Computed values

HISS gives a hydrogen–indium defect pair (Hᵢ–In_Hf) in monoclinic hafnium oxide (P2₁/c, monoclinic) (M_tot = 0 μ_B at q = 0, M_tot = 1 μ_B at q = -1) (remark: one charge is never the lowest (negative U); such values missed their lab check) a Franck–Condon shift dFC in charge state 0, from the geometry of charge state -1 of 1.14 eV, an electron–phonon coupling strength (Huang–Rhys factor) in charge state 0, from the geometry of charge state -1 of 28, an accepting-mode phonon energy ħΩ for charge state 0, along the 0/-1 configuration coordinate of 34 meV and an accepting-mode phonon energy ħΩ for charge state -1, along the 0/-1 configuration coordinate of 31 meV.

HSE predicts that the complex formed by a vanadium substitutional on silicon and a scandium substitutional on silicon in 4H-silicon carbide (P6₃mc, hexagonal) (both defects at cubic (k) sites of the Si sublattice, net magnetic moment 0 μB at q = 0 and 1 μB at q = -1, not the lowest-energy form but a metastable one at q = 0) (remark: such values missed their lab check) has a Franck–Condon shift dFC in charge state 0, from the geometry of charge state -1 of 0.36 eV, an electron–phonon coupling strength (Huang–Rhys factor) in charge state 0, from the geometry of charge state -1 of 4.1, an accepting-mode phonon energy ħΩ for charge state 0, along the 0/-1 configuration coordinate of 80 meV, a Franck–Condon shift dFC in charge state -1, from the geometry of charge state 0 of 0.36 eV, an electron–phonon coupling strength (Huang–Rhys factor) in charge state -1, from the geometry of charge state 0 of 4.2 and an accepting-mode phonon energy ħΩ for charge state -1, along the 0/-1 configuration coordinate of 78 meV.